DFT results

r²SCAN run on YNbO8Se2 in Cmce finished: average volume per atom = 13.6 Å³/atom
r2SCAN+rVV10 run on ordered Cs0.5Na0.5BaCl3 in R3 finished: average volume per atom = 35.8 Å³/atom
r²SCAN run on ordered Sc3SiSe0.5S1.5 in C2/m finished: average volume per atom = 19.2 Å³/atom
r²SCAN run on Al5Rh6Mg in Immm finished: average volume per atom = 13.4 Å³/atom